Computed values

1. bare m-HfO2(001) surface, surface Hf atom (bonded to 5 O, and to 2 Cl of the adsorbate; 0.7 Å below the adsorbate-free surface's top heavy atom) beside reacted TiCl4 (split into Cl3Ti (on Hf and O) and Cl (on Hf)), coverage 0.95 per nm²: PBEsol ΔSCF on r2SCAN+rVV10 geometries (remark: its lab check passed, but had no case like this; the surface is metastable, as it has a lower form; other products may be lower; less sure for a transition metal in a compound) Hf 4f7/2 core-level shift with respect to the substrate line 0.08 eV